Calculations on Ti3C [R-3c, no. 167] (on the lattice of Ti3O) with WC yield a N(E) within ~0.2 eV of E_F of 0.805 states/eV per atom.
Calculations on In3AlSe6 [R3] with rev-vdW-DF2 yield a N(E) within ~0.2 eV of E_F of 0.125 states/eV per atom.
Calculations on Au2Cu [C2/m, no. 12] (on the lattice of PdAu2) with r2SCAN+SOC yield a N(E) within ~0.2 eV of E_F of 0.291 states/eV per atom.
Calculations on Zr2TaC2 [C2/c] (on the lattice of Ti2TaC2) with OFR2 yield a N(E) within ~0.2 eV of E_F of 0.418 states/eV per atom.
Calculations on PtMo2Nb [P42/mmc, no. 131] with SCAN+rVV10 yield a N(E) within ~0.2 eV of E_F of 1.069 states/eV per atom.
Calculations on Au2Al [Fm-3m] with MS2 yield a N(E) within ~0.2 eV of E_F of 0.333 states/eV per atom and a mean Fermi velocity ⟨v_F⟩ of 13.16 10⁵ m/s.
Calculations on InZnCuBa [R3m, no. 160] (on the lattice of BaPtZnIn) with DFT-r2SCAN yield a N(E) within ~0.2 eV of E_F of 0.670 states/eV per atom, a mean Fermi velocity ⟨v_F⟩ of 4.176 10⁵ m/s, an orientationally averaged unscreened plasma frequency of 4.484 eV, a basal-plane Drude plasma energy ħω_p of 5.039 eV, a Drude ħω_p (c-axis component) of 3.090 eV and a product of resistivity and electron mean free path, averaged over directions of 16.50 10⁻¹⁶ Ω m².
With DFT-r2SCAN, we obtain for AlB3P2As2 [P3m1, no. 156] a N(E) within ~0.2 eV of E_F of 0.114 states/eV per atom.
Calculations on AlY3Mg2 [P-3m1, no. 164] (on the lattice of Mg2Y3In) with DFT-PBEsol yield a N(E) within ~0.2 eV of E_F of 1.005 states/eV per atom, an orientationally averaged unscreened plasma frequency of 2.984 eV, a basal-plane Drude plasma energy ħω_p of 3.027 eV, a Drude ħω_p (c-axis component) of 2.897 eV, a product of resistivity and electron mean free path, averaged over directions of 17.77 10⁻¹⁶ Ω m² and a (ρλ)_ab of 17.79 10⁻¹⁶ Ω m².
Calculations on IrCa3C4 [C2/m, no. 12] with AM05 yield a N(E) within ~0.2 eV of E_F of 0.239 states/eV per atom.
With rev-vdW-DF2, we obtain for Pt3V5 [P-4m2, no. 115] a N(E) within ~0.2 eV of E_F of 1.445 states/eV per atom.
Calculations on AgW5 [Cmmm, no. 65] with DFT (LDA) yield a N(E) within ~0.2 eV of E_F of 0.905 states/eV per atom.
With DFT-PBEsol, we obtain for Pd8CuCo [Cmmm, no. 65] a N(E) within ~0.2 eV of E_F of 1.537 states/eV per atom, a spin polarization around the Fermi energy of -39.42 %, a G_VRH of 66.19 GPa, an E_Hill of 178.9 GPa, a maximum site-projected spin moment of 2.135 Bohr magnetons and a VRH Poisson's ratio of 0.351.
With r2SCAN-L, we obtain for RhSc2Mg3 [P4/mmm, no. 123] (remark: doubtful) a N(E) within ~0.2 eV of E_F of 0.514 states/eV per atom.
Calculations on Ta3MgC [Pm-3m, no. 221] with TM yield a N(E) within ~0.2 eV of E_F of 1.014 states/eV per atom.
Calculations on NbZrHf2N4 [P-6m2, no. 187] with DFT-PBEsol yield a N(E) within ~0.2 eV of E_F of 0.357 states/eV per atom, a G_VRH of 164.6 GPa, an E_Hill of 414.6 GPa, an elastic stiffness c11 of 533.2 GPa, an elastic stiffness c12 of 156.5 GPa and an elastic stiffness c13 of 164.6 GPa.
Calculations on Pt2Cu3Ag [P3m1, no. 156] with DFT-r2SCAN yield a N(E) within ~0.2 eV of E_F of 0.343 states/eV per atom, an orientationally averaged unscreened plasma frequency of 7.055 eV, a basal-plane Drude plasma energy ħω_p of 7.696 eV, a Drude ħω_p (c-axis component) of 5.556 eV, a product of resistivity and electron mean free path, averaged over directions of 8.728 10⁻¹⁶ Ω m² and a (ρλ)_ab of 7.247 10⁻¹⁶ Ω m².
With WC, we obtain for Zr2WAu [Fm-3m] a N(E) within ~0.2 eV of E_F of 0.782 states/eV per atom and a mean Fermi velocity ⟨v_F⟩ of 3.950 10⁵ m/s.
With DFT-PBEsol, we obtain for MgSe2 [R-3m, no. 166] (+1.2% biaxial strain in the (0001) plane) a N(E) within ~0.2 eV of E_F of 0.105 states/eV per atom, a strain energy per atom of 1.915 meV atom⁻¹ and an average in-plane stress (σ_xx + σ_yy)/2 (tensile > 0) of 1.030 GPa.
With r2SCAN+SOC, we obtain for NbRu2Al [Fm-3m] a N(E) within ~0.2 eV of E_F of 0.045 states/eV per atom.
With DFT (LDA), we obtain for NbRu2Cu [P4/mmm] a N(E) within ~0.2 eV of E_F of 1.063 states/eV per atom and a mean Fermi velocity ⟨v_F⟩ of 3.058 10⁵ m/s.
With optB86b-vdW, we obtain for PdCaN [P42/mmc, no. 131] a N(E) within ~0.2 eV of E_F of 0.452 states/eV per atom.
Calculations on La4As [Pm-3m] with DFT-r2SCAN yield a N(E) within ~0.2 eV of E_F of 1.857 states/eV per atom.
Calculations on PdAuY2 [Fm-3m, no. 225] with HSEsol yield a N(E) within ~0.2 eV of E_F of 0.560 states/eV per atom and a mean Fermi velocity ⟨v_F⟩ of 6.926 10⁵ m/s.
Calculations on SnAuNi2 [Fm-3m, no. 225] with DFT-r2SCAN yield a N(E) within ~0.2 eV of E_F of 0.502 states/eV per atom, a mean Fermi velocity ⟨v_F⟩ of 7.034 10⁵ m/s, a G_VRH of 28.73 GPa, an E_Hill of 81.53 GPa, an elastic stiffness c11 of 174.9 GPa and an elastic stiffness c12 of 163.5 GPa.
With DFT-HSE06, we obtain for Au6AgPd [Cmmm] a N(E) within ~0.2 eV of E_F of 0.264 states/eV per atom.
Calculations on Rh2BaO6 [P-31m, no. 162] (on the lattice of CaRh2O6) with MS1 yield a N(E) within ~0.2 eV of E_F of 0.365 states/eV per atom.
Calculations on W3Nb2Ta [Amm2, no. 38] with DFT-HSE06 yield a N(E) within ~0.2 eV of E_F of 0.598 states/eV per atom.
Calculations on NiFeF6 [R-3, no. 148] with rMS-RPBEl yield a N(E) within ~0.2 eV of E_F of 0.524 states/eV per atom, a spin polarization around the Fermi energy of 99.86 % and a maximum site-projected spin moment of 3.752 Bohr magnetons.
Calculations on GaCuNiLa [R3m, no. 160] (+3% uniaxial strain along [1-100], other dimensions held) with DFT (LDA) yield a N(E) within ~0.2 eV of E_F of 0.686 states/eV per atom and a mean Fermi velocity ⟨v_F⟩ of 4.024 10⁵ m/s.
Calculations on InAuY [P-62m, no. 189] (on the lattice of YPdIn) with r2SCAN+rVV10+SOC (remark: doubtful) yield a N(E) within ~0.2 eV of E_F of 0.276 states/eV per atom.
With DFT-PBEsol, we obtain for La3CAs [Pm-3m, no. 221] (on the lattice of La3CSb) a N(E) within ~0.2 eV of E_F of 0.752 states/eV per atom, an orientationally averaged unscreened plasma frequency of 4.280 eV and a product of resistivity and electron mean free path, averaged over directions of 13.77 10⁻¹⁶ Ω m².